Computed values

* lanthanum indium telluride (La5InTe4) (No. 87): DFT-PBEsol magnetic moment per atom 0.0 μB/atom
* strontium squarate (No. 140): DFT-r2SCAN magnetic moment per atom 0.0 μB/atom